First-principles data

## Ca2Pd3Sb (space group R-3m)
PBEsol results
bulk modulus: 97 GPa

## Lu₂Mn₃NiSn₄ (space group C222, no. 21)
v2-sregTM results
calculated energy gap: 0.00 eV

## TiTa2Si6 (space group C222)
r²SCAN+SOC results
volume: 14.2 Å³ per atom

## V₄Si₃GeS₄ (space group I4̄2m, no. 121)
rVV10 results
density of states within about 0.4 eV of the Fermi energy: 0.722 states/eV per atom
modulus of rigidity (Hill average): 70.69 GPa
modulus of elasticity (Hill average): 179.9 GPa
C11: 263.2 GPa
C12: 69.04 GPa
C13: 75.29 GPa